Simulation summary

crystal, symmetry, functional, shear modulus [GPa], elastic modulus (E) [GPa], experimental value
Li2Mg6Al, Fmmm, DFT (r2SCAN), 21, 52, -
monoclinic CNbTi2, C2/m, DFT (r2SCAN), 55, 148, -
rhombohedral Al10MgO16, R3m, DFT (r2SCAN), 113, 287, -
Hf3GeN, Cmcm, DFT (r2SCAN), 102, 259, -
orthorhombic Ge2Sc7Te2, Imm2, DFT (r2SCAN), 42, 107, -
rhombohedral Hf6Zn7, R-3m, DFT (r2SCAN), 69, 174, -
trigonal Cu2Li3Zn4, P-3m1, r2SCAN+rVV10, 37, 95, -
CsNa6Au2, R-3m, r2SCAN+rVV10, 4, 11, -
orthorhombic CHf3Si, Cmcm, DFT (r2SCAN), 107, 265, -
2H-CSi, P63mc, r2SCAN+rVV10, 201, 467, "CSi (phase not stated): shear modulus 174 GPa (ceramic, reaction bonded, density 3210 kg/m3), Young's modulus 450 GPa (ceramic, 298 K)"
orthorhombic PPb2Pd3, Cmc21, DFT (r2SCAN), 33, 90, -
cubic perovskite SrFeO3, Pm-3m, DFT (r2SCAN), 105, 256, -
monoclinic Ge4Ni3Rh, Pm, DFT (r2SCAN), 71, 186, -
monoclinic Al4Ca12Fe3O48Si4YZr8, C2, r2SCAN+U, 64, 165, -
monoclinic CaO4Sr, C2/m, r2SCAN+rVV10, 40, 103, -
cubic Al32N31P, P-43m, DFT (r2SCAN), 126, 314, -
BaCa2Pd, Cmcm, r2SCAN+rVV10, 11, 27, -
cubic Au3Bi4La3, I-43d, DFT (r2SCAN), 36, 92, -
rhombohedral Hf2In2Rh3, R-3m, DFT (r2SCAN), 59, 155, -
tetragonal CuInSe4Zn2, I-4, DFT (r2SCAN), 27, 70, -
MgSnP2, I-42d, DFT (r2SCAN), 29, 76, -
monoclinic F4Hf, C2/c, DFT (r2SCAN), 87, 218, -
tetragonal FePtZr4, I422, DFT (r2SCAN), 21, 58, -
SrZrTeO6, P312, DFT (r2SCAN), 44, 114, -
orthorhombic Ca2O4Zr, Pbca, DFT (r2SCAN), 64, 165, -
rhombohedral AuRb4S, R-3m, r2SCAN+rVV10, 6, 15, -
hexagonal Ni3Sn, P63/mmc, DFT (PBEsol), 76, 202, -
Sr2MnSbO6, I4/m, DFT (r2SCAN), 78, 199, -
orthorhombic BaPdS2, Cmcm, DFT (r2SCAN), 19, 50, -
rhombohedral BiSc2Te, R-3m, DFT (r2SCAN), 37, 94, -
trigonal NiO6Os2, P321, DFT (r2SCAN), 117, 304, -
Pt7Cd, Fm-3m, DFT (r2SCAN), 61, 168, -